Calculated properties

* H at the Σ3 (112)[1-10] symmetric tilt grain boundary in bcc Mo, one solute atom per 0.73 nm²: r²SCAN (remark: not checked against measurements) free-surface segregation energy from an interstitial site in bulk Mo (negative if bound) (solute at its most stable site on either fracture surface) -1.47 eV
* C at the Mo/TiN coincidence phase boundary, (110) plane of Mo against the Ti-terminated (111) plane of TiN, 1 solute per 0.98 nm², 14:13 surface unit cell match, twist angle 0.8°, TiN strain 0.2% and -2.7%: r²SCAN (remark: not checked against measurements; an idealized interface, with no sites tried inside the TiN) free-surface segregation energy from an interstitial site in bulk Mo (negative if bound) (solute on the Mo fracture surface) -1.58 eV
* interfacial N in Mo(110)/bcc Ta(110) matched in a coincidence cell, A = 0.63 nm² per solute, coincidence lattice of 9:8 surface meshes, azimuthal rotation 19.5°, Ta strained by 1.1% and 1.1%: r²SCAN (remark: not checked against measurements; an idealized interface, with no sites tried inside the Ta; an atom of the conductor has entered the other material) free-surface segregation energy from an interstitial site in bulk Mo (negative if bound) (solute on the Ta fracture surface) -3.94 eV
* N-segregated Mo(110)/Ru(0001) coincidence interface, A = 1.05 nm² per solute, coincidence lattice of 15:16 surface meshes, azimuthal rotation 24.7°, Ru strained by 3% and 0.9%: r²SCAN (remark: not checked against measurements; an idealized interface, with no sites tried inside the Ru) free-surface segregation energy from an interstitial site in bulk Mo (negative if bound) (solute on the Mo fracture surface) -2.53 eV